First-principles data

1. amorphous In-Ga mixed oxide with a molar In-to-Ga ratio of 1:1, O atom (bonded to 3 In and 1 Ga; 3.00 Å from the defect) at an O vacancy holding two H (charge +2; as one H on metal and a hydroxyl; the missing O was bonded to 1 In and 2 Ga; nearest metals In at 2.0 Å, Ga at 2.2 Å, Ga at 2.2 Å, Ga at 3.2 Å and In at 3.3 Å): DFT (r2SCAN) (remark: not checked against measurements; a learned potential made the glass; the structure isn't a minimum in HSE06; without the cell's charged background, about 0.2 eV higher per unit of positive charge; with the core hole its sign may differ) initial-state oxygen 1s core-electron binding energy minus its mean value in the film without defects -0.40 eV, initial-state chemical shift of the O 1s XPS binding energy from the same atom's defect-free value -0.08 eV
2. low-density amorphous structure of InGaZnO4 at 5.53 grams per cubic centimetre, O atom (bonded to 1 Ga and 3 Zn; 2.65 Å from the defect) at interstitial H (charge -1; as H on metal; nearest metals Zn at 1.8 Å, In at 1.9 Å, Ga at 2.6 Å, Zn at 2.7 Å and Ga at 3.4 Å): DFT (r2SCAN) (remark: not checked against measurements; a learned potential made the glass; usually not the lowest form at this charge; without the cell's charged background, about 0.2 eV higher per unit of positive charge; with the core hole its sign may differ) initial-state oxygen 1s core-electron binding energy minus its mean value in the film without defects 0.84 eV, initial-state chemical shift of the O 1s XPS binding energy from the same atom's defect-free value -0.33 eV
3. amorphous In-Ga mixed oxide with a molar In-to-Ga ratio of 2:1, O atom (bonded to 2 In and 1 Ga; 2.64 Å from the defect) at interstitial H (charge -1; as H on metal; nearest metals In at 1.9 Å, In at 1.9 Å, Ga at 2.5 Å, Ga at 2.6 Å and In at 3.2 Å): DFT (r2SCAN) (remark: not checked against measurements; a learned potential made the glass; usually not the lowest form at this charge; includes a lasting rearrangement of the glass; without the cell's charged background, about 0.2 eV higher per unit of positive charge; with the core hole its sign may differ) initial-state oxygen 1s core-electron binding energy minus its mean value in the film without defects 0.23 eV, initial-state chemical shift of the O 1s XPS binding energy from the same atom's defect-free value -0.27 eV
4. amorphous InGaZnO_x (In/Ga/Zn molar ratio 2/1/1), O atom (bonded to 2 In and 1 Zn; 3.77 Å from the defect) at interstitial H (charge -1; as a hydroxyl; nearest metals Zn at 2.3 Å, In at 2.6 Å, In at 2.7 Å, In at 3.0 Å and In at 3.0 Å): DFT (r2SCAN) (remark: not checked against measurements; a learned potential made the glass; it may ionize in a larger cell; metals trap two of the electrons, and in HSE06 such forms are almost never as stable as charge +1; without the cell's charged background, about 0.2 eV higher per unit of positive charge; with the core hole its sign may differ) initial-state oxygen 1s core-electron binding energy minus its mean value in the film without defects -0.39 eV, initial-state chemical shift of the O 1s XPS binding energy from the same atom's defect-free value -0.06 eV
5. amorphous InGaZnO_x (In/Ga/Zn molar ratio 3/2/1), O atom (neighbours Ga at 1.81 Å (which has 4 O), In at 2.10 Å (5 O), In at 2.18 Å (5 O), In at 2.61 Å (6 O)), defect-free, quenched sample 1: DFT (r2SCAN) (remark: not checked against measurements; a learned potential made the glass) initial-state oxygen 1s core-electron binding energy minus its mean value in the film without defects 0.11 eV
6. amorphous Ga2O3, O atom (bonded to 3 Ga; 3.15 Å from the defect) at an O vacancy holding two H (charge 0; as two H on metals; the missing O was bonded to 3 Ga; nearest metals Ga at 1.7 Å, Ga at 1.9 Å, Ga at 2.1 Å, Ga at 2.9 Å and Ga at 3.2 Å): DFT (r2SCAN) (remark: not checked against measurements; a learned potential made the glass; with the core hole its sign may differ) initial-state oxygen 1s core-electron binding energy minus its mean value in the film without defects 0.97 eV, initial-state chemical shift of the O 1s XPS binding energy from the same atom's defect-free value 0.06 eV
7. amorphous InGaZnO_x (In/Ga/Zn molar ratio 5/1/3), O atom (neighbours Ga at 1.83 Å (which has 4 O), Zn at 1.95 Å (4 O), In at 2.04 Å (6 O); 2.49 Å from the defect) at interstitial H (charge -1; as H on metal; nearest metals Zn at 1.6 Å, Zn at 1.7 Å, Zn at 2.9 Å, In at 2.9 Å and Ga at 3.0 Å): DFT (r2SCAN) (remark: not checked against measurements; a learned potential made the glass; usually not the lowest form at this charge; without the cell's charged background, about 0.2 eV higher per unit of positive charge; with the core hole its sign may differ) initial-state oxygen 1s core-electron binding energy minus its mean value in the film without defects -0.63 eV, initial-state chemical shift of the O 1s XPS binding energy from the same atom's defect-free value -0.89 eV
8. amorphous InGaZnO_x (In/Ga/Zn molar ratio 1/3/2), O atom (bonded to 2 In and 2 Ga; to 1 In and 2 Ga without the defect; 3.92 Å from the defect) at an O vacancy holding one H (charge +1; as H on metal; the missing O was bonded to 3 Ga; nearest metals Ga at 1.7 Å, Ga at 2.0 Å, Ga at 2.2 Å, Ga at 3.5 Å and Ga at 3.5 Å): DFT (r2SCAN) (remark: not checked against measurements; a learned potential made the glass; without the cell's charged background, about 0.2 eV higher per unit of positive charge; with the core hole its sign may differ) initial-state oxygen 1s core-electron binding energy minus its mean value in the film without defects 0.12 eV, initial-state chemical shift of the O 1s XPS binding energy from the same atom's defect-free value 0.28 eV
9. amorphous InGaZnO_x (In/Ga/Zn molar ratio 1/1/2), O atom (bonded to 2 In, 1 Ga and 1 Zn; 2.74 Å from the defect) at interstitial H (charge +1; as a hydroxyl; nearest metals In at 2.5 Å, Zn at 2.5 Å, Zn at 2.5 Å, Ga at 2.9 Å and In at 3.2 Å): DFT (r2SCAN) (remark: not checked against measurements; a learned potential made the glass; without the cell's charged background, about 0.2 eV higher per unit of positive charge; with the core hole its sign may differ) initial-state oxygen 1s core-electron binding energy minus its mean value in the film without defects 0.13 eV, initial-state chemical shift of the O 1s XPS binding energy from the same atom's defect-free value -0.13 eV
10. amorphous InGaZnO_x (In/Ga/Zn molar ratio 1/1/4), O atom (bonded to 2 In and 2 Zn; 3.18 Å from the defect) at an O vacancy holding one H (charge -1; as H on metal; the missing O was bonded to 1 In, 1 Ga and 2 Zn; nearest metals Zn at 1.6 Å, In at 1.6 Å, Zn at 2.1 Å, Zn at 2.4 Å and Ga at 2.9 Å): DFT (r2SCAN) (remark: not checked against measurements; a learned potential made the glass; it may ionize in a larger cell; metals trap two of the electrons, and in HSE06 such forms are almost never as stable as charge +1; without the cell's charged background, about 0.2 eV higher per unit of positive charge; with the core hole its sign may differ) initial-state oxygen 1s core-electron binding energy minus its mean value in the film without defects -0.05 eV, initial-state chemical shift of the O 1s XPS binding energy from the same atom's defect-free value -0.01 eV
11. amorphous InGaZnO_x (In/Ga/Zn molar ratio 2/1/2), O atom (bonded to 3 In and 1 Zn; 3.02 Å from the defect) at an O vacancy (charge 0; the missing O was bonded to 1 In and 2 Ga; nearest metals Ga at 1.2 Å, In at 1.9 Å, Ga at 2.1 Å, Ga at 3.3 Å and Zn at 3.4 Å): DFT (r2SCAN) (remark: not checked against measurements; a learned potential made the glass; it may ionize in a larger cell; with the core hole its sign may differ) initial-state oxygen 1s core-electron binding energy minus its mean value in the film without defects -0.48 eV, initial-state chemical shift of the O 1s XPS binding energy from the same atom's defect-free value -0.16 eV